First-principles data

Compound & Space group & Case & Method & Remark & Result \\
\hline
pristine p(2×2)-reconstructed Si(100) with buckled dimers & - & O atom (bonded to H and C) of intact adsorbed HCOOH, adsorption density 0.85 nm⁻² & r2SCAN ΔSCF on r2SCAN+rVV10 geometries & not checked against measurements; at best metastable, as a reacted form is lower & ΔBE(O 1s) vs. O bonded to H and C in HCOOH(g) -3.62 eV; initial-state part of the O 1s shift (relative to O bonded to H and C in gaseous HCOOH) -1.06 eV; final-state (screening) part of the O 1s shift (relative to O bonded to H and C in gaseous HCOOH) -2.56 eV \\
In-Ga-Zn oxide (amorphous, 10:1:1 metal atomic ratio) & - & O atom (neighbours In at 2.06 Å (which has 5 O), In at 2.08 Å (4 O), In at 2.11 Å (5 O); 2.64 Å from the defect) at interstitial H (charge -1; as H on metal; nearest metals In at 1.9 Å, In at 2.2 Å, In at 2.6 Å, In at 3.2 Å and In at 3.3 Å) & HSE06 ΔSCF on r2SCAN geometries & not checked against measurements; a learned potential made the glass; usually not the lowest form at this charge; without the cell's charged background, about 0.2 eV higher per unit of positive charge & ΔBE(O 1s) relative to the O mean in the defect-free film -0.39 eV \\
rutile TiO₂ & No. 136 & Y_Ti, charge -1, atom: O with 2 Ti at 1.89 to 1.90 Å and 1 Y at 2.19 Å, 2.2 Å from the defect & PBEsol ΔSCF on r2SCAN geometries & such values missed their lab check & ΔEB(O 1s) relative to the perfect crystal -0.16 eV \\
monoclinic HfO₂(001)/amorphous SiO₂ stack & - & O atom (bonded to 1 Si at 1.64 Å and 2 Hf at 2.15 to 2.19 Å; 2.4 Å from the defect's centre; 0.2 Å into the amorphous SiO2 from the interface) at an O vacancy (charge -1; spin moment 1 μB; 0.5 Å into the monoclinic HfO2 from the interface) in a stack & PBEsol ΔSCF on HSE06 geometries & atoms' shifts narrowly missed their lab check; one small model of the interface; the mean of any spin-split line & O 1s chemical shift relative to the same atom in the absence of the defect -0.44 eV \\